Simulation summary

Q: What does r²SCAN+rVV10 give for HfC2N4 [No. 70]?
A: The modulus of elasticity in shear is 80 GPa and the modulus of elasticity is 207 GPa.